First-principles data

With MACE-MPA-0 (machine-learned potential), we obtain for Mg₂RbAsSe (space group I4̄m2) an elastic constant C44 of 1.30 GPa and a Poisson's ratio (Hill average) of 0.406.
Calculations on NbTa₂C₃ (space group P6̄) with revPBE yield a lowest optical phonon at the zone centre (negative if imaginary) of 88.79 cm⁻¹.
Calculations on ordered Ge₂.₅Si₀.₅C (space group R3m) ((0001)-plane biaxial strain: -1%) with PET-MAD-S 1.6 (machine-learned potential) yield an energy relative to the unstrained cell of -1.979 meV/atom and a mean in-plane stress, positive in tension of -2.073 GPa.
With AM05, we obtain for CrAuTe₂ (space group P3̄m1) a net moment of 0.80 μB per atom.
Calculations on In5P4As (space group Imm2) (+3% uniaxial strain along [010]) with PBE0 yield a calculated band gap of 1.37 eV.
With PET-OMAD-S (machine-learned potential), we obtain for ordered ZnS₀.₈Se₀.₂ (space group R3m) (uniaxial strain ε = -0.75% along [112̄0]) an energy relative to the unstrained cell of 0.312 meV/atom and a uniaxial stress, positive in tension of -0.675 GPa.
Calculations on TiSiO4 (space group F-43m) (started as F-43m) with r²SCAN (remark: doubtful: it includes the strain energy of another functional's geometry) yield an energy of formation of -3.03 eV per atom.
Calculations on Ti₄C₃N (space group Pm3̄m) with r²SCAN yield a volume of 10.0 Å³ per atom.
Calculations on ordered Mg₀.₂₅Cd₀.₂₅Zn₀.₅S (space group P3m1) (uniaxial strain ε = +3% along [0001]) with PBE0@PBE yield a calculated smallest direct gap of 3.327 eV.
Calculations on Li₄AsH (space group I4₁/a) (uniaxial strain ε = -1.5% along [001]) with HSE06@PBE yield a calculated band gap of 1.55 eV.
Calculations on B2 PtMn (space group Pm-3m) with GGA-PBE (remark: not the ground state) yield a largest spin moment on one atom of 3.781 μB. Experimentally, PtMn (ordered) has an ordered moment of 4.3 μB (for Mn, neutron diffraction).
With SevenNet-0 (machine-learned potential), we obtain for ScAgCs₂Cl₆ (space group P4/mmm) a bulk modulus of 20 GPa.